Calculations on the lithium magnesium oxide Li4MgO3 (R-3m, rhombohedral) with DFT-r2SCAN yield an electronic permittivity by r2SCAN of 2.83.
Calculations on SrCu16Be7SnSi7Te32 (P-42m) with HSEsol yield a density of 5.70 g/cm³ and an energy above competing phases of 36 meV/atom.
Calculations on the sodium zinc indium sulfide NaZnInS3 (R3m, rhombohedral) with DFT-r2SCAN yield a formation energy of -1.05 eV per atom.
Calculations on P replacing S (PS) in magnesium cadmium zinc sulfide MgCdZn2S4 (I-4, tetragonal) with r2SCAN, against HSE06's band edges yield a defect's donor level, below the conduction-band bottom of 2.53 eV, a dopant acceptor level above the valence-band top of 1.27 eV and a defect's deepest level, from the nearer band edge of 1.27 eV.